Computed values

Formula & Space group & Case & Functional & Energy in LDA above the mixture of its competing phases [meV per atom] \\
\hline
Al$_{4}$O$_{7}$Pb & C2/c & compare: mixture & LDA against the same mixture relaxed again & 90 \\